TaN (P-6m2, #187), dissolved Sb, rich limits from the elemental reference phases or the onset of spontaneous vacancy formation, neglecting secondary compound phases; r2SCAN (remark: this method missed its lab check; this route is in doubt); Q (V_N mechanism, equilibrium, Ta-rich, from the most stable site) 9.30 eV; equilibrium activation energy for diffusion by the N vacancy mechanism, relative to its most stable site (N-rich limit) 17.26 eV